Simulation summary

| crystal | symmetry | theory | density of states within about 0.2 eV of the Fermi energy [states/eV per atom] | ⟨v$_F$⟩ [10⁵ m/s] | direction-averaged Drude plasma frequency [eV] | (ρλ)_avg over directions [10⁻¹⁶ Ω m²] |
|---|---|---|---|---|---|---|
| MgYCuGa | F$\bar{4}$3m | r2SCAN+D3(BJ) | 0.314 | 8.002 | 5.479 | 13.92 |